DFT results

compound	symmetry	case	method	remark	result
PdAu₃In₃Sn₃	P3m1	neutral Au on the In site (next to 4 Au, 3 In and 3 Sn), relative to the pure elements, supercell of 30 atoms	PET-MAD-S 1.6 (machine-learned potential)	-	formation enthalpy 0.6 eV
YTaGe	P4/nmm	Ga replacing Ge, 1 out of 8	HSE06	-	electronic DOS in a window of about ±0.4 eV centered on the Fermi energy 0.606 states/eV per atom
RbAgInCl6	C2	neutral He interstitial, 27-atom cell	HISS	doubtful: the average over energy may be far from the value at the Fermi level itself, and can even change the other way	electronic DOS in a window of about ±0.4 eV centered on the Fermi energy 0.298 states/eV per atom
MoNiB2	-	(001) film, about 13 Å thick (on the ordered crystal's own axes), with Co for the outermost Ni	r2SCAN	doubtful	workfunction 4.2 eV
Ru₆NiAl₇	R-3	-	LAK	-	electronic DOS in a window of about ±0.4 eV centered on the Fermi energy 0.620 states/eV per atom
M-type gadolinium tantalate	C2/c	P replacing O (3-fold site), 1 out of 16	PBEsol	-	total spin moment per cell 29 μB; largest on-site spin moment 6.874 μB
AgNbSe₃	Cmcm	-	HSE06	doubtful: it includes the strain energy of another functional's geometry	formation enthalpy -0.7 eV per atom
wurtzite magnesium sulphide	P6₃mc	(11-20) face, 18.1 Å slab	TASK	-	calculated minimum direct band gap 5.886 eV
TeSe	P2₁2₁2₁	(001) face, 11.0 Å slab	PBEsol	-	average nearest-neighbour interatomic distance 2.547 Å; film thickness t from the outermost nuclear positions 11.04 Å; minimum interatomic distance 2.482 Å
Sc3PdGe3	C2/m	-	PBEsol	-	formation enthalpy -0.9 eV per atom
1T-tantalum(IV) sulfide	-	Cr replacing Ta, 1 out of 9	r2SCAN	doubtful: it includes the strain energy of another functional's geometry	energy of substitution 0.6 eV
Mg₂Cd₃Te₅	I-4m2	-	MACE-MPA-0 (machine-learned potential)	-	formation enthalpy -0.6 eV per atom
Ta4Nb2C3	P31m	-	HISS+SOC	-	electronic DOS in a window of about ±0.4 eV centered on the Fermi energy 0.171 states/eV per atom
SrCoSi	P4/nmm	neutral Sr-site vacancy, calculated in a cell of 24 atoms	r2SCAN	-	avg. 1NN radial relaxation around the defect (+ outward, − inward) -0.003 Å; maximum host-atom displacement 0.040 Å
La₄BiAs₂Se	P2/m	neutral As-site vacancy (site 1 of 2), calculated in a cell of 32 atoms	HSE06	-	electronic DOS in a window of about ±0.4 eV centered on the Fermi energy 0.326 states/eV per atom
double perovskite Cs₂NaSbCl₆	-	neutral Li at an interstitial site, calculated in a cell of 30 atoms	HSE06	-	maximum host-atom displacement 1.566 Å
Sc10Ga3As3	P-62m	-	HSE06	doubtful: the average over energy may be far from the value at the Fermi level itself, and can even change the other way	electronic DOS in a window of about ±0.4 eV centered on the Fermi energy 0.439 states/eV per atom
Ag₂GeTe₃	Cmc2₁	(010) face, 11.4 Å slab	PBEsol	-	surface energy 0.2 J m-2
SrMg₂PtIn	I4mm	(100) face, 8.7 Å slab	PBEsol	-	electronic DOS in a window of about ±0.2 eV centered on the Fermi energy 0.610 states/eV per atom
Hf₄AuS₈	F-43m	(001) face, 10.4 Å slab	PET-OMat-S (machine-learned potential)	-	surface energy 0.3 J m-2
Cd₃S₂Te	Cm	-	r2SCAN	-	a-axis length 7.449 Å; cell length b 12.97 Å; cell parameter along the c axis 4.320 Å
LuPo (lutetium polonide)	Fm-3m	(110) face, 13.0 Å slab	PBEsol	-	electronic DOS in a window of about ±0.2 eV centered on the Fermi energy 0.850 states/eV per atom
Cd4ZnS4Se	Imm2	(100) surface, 8.1 Å film	LDA	-	IP 5.9 eV
Bi₂Ti₂O₇ (bismuth pyrotitanate)	C2/m	(110) face, 16.7 Å slab	PBEsol	-	E_vac − E_CBM 3.7 eV
ZrV₂Ge₂	P4/mbm	-	PBEsol	-	electronic DOS in a window of about ±0.4 eV centered on the Fermi energy 0.720 states/eV per atom
Lu₂TiO₅	Cmcm	(001) face, 5.1 Å slab	HSE06	-	surface energy 1.5 J m-2
β-silver gallium oxide	-	Zn replacing Ga, 1 out of 8	r2SCAN	-	a-axis length 5.539 Å; cell length b 7.136 Å; cell parameter along the c axis 5.490 Å; average distance from the impurity site to the 4 nearest atoms 1.949 Å; ΔV/V (per-atom volumes) -0.526 %
Hf₃S₄Se₂	-	vanadium replacing Hf in a sheet, 1 out of 12	PBEsol	-	calculated max. energy gap near EF 0.242 eV; calculated E_LUMO − E_HOMO 0.075 eV
RuAl₂	I4/mmm	-	PBEsol	doubtful: it relaxed to a cell whose proportions differ from the given one's by over 8%	cell volume per atom 14 A^3/atom
MoZn₃	Pm-3m	(111) face, 11.0 Å slab	rev-vdW-DF2	doubtful: it includes the strain energy of another functional's geometry	surface energy 2.0 J m-2
antiperovskite Sc₃InN	-	Ga replacing In, 1 out of 7	r2SCAN	-	a-axis length 4.443 Å; average distance from the impurity site to the 12 nearest atoms 3.110 Å; ΔV/V (per-atom volumes) -0.814 %
YbAl₂Ge₂	P-3m1	(0001) face, 13.5 Å slab	r2SCAN	4f levels left out	E_vac − E_CBM 4.1 eV